## NbReS2Se2 [P-6m2]
PBE+D3(BJ) results
mean atomic volume: 19.1 Å³ per atom

## LaYTaNbO8 [P2]
MS2 results
remark: doubtful: it includes the strain energy of another functional's geometry
E_form: -3.38 eV/atom